DFT results

r²SCAN run on rhombohedral LiNbO3 [R3c], As substitutional on Li finished: nearest-neighbor As-O distance (charge state +4) = 1.82 Å, off-centre displacement of the As atom at charge +4 = 0.18 Å, nearest-neighbor As-O distance (charge state +2) = 1.95 Å, off-centre displacement of the As atom at charge +2 = 0.11 Å